First-principles data

Crystal, Space group, Case, Method, Result
Zr2N2O (100), I4/mmm, thickness t = 12.0 Å, HISS, CBM depth below vacuum 2.0 eV
Al2VO5 (010), Cmcm, thickness t = 9.3 Å, vdW-DF-cx, magnetic moment per atom 0.1 μB/atom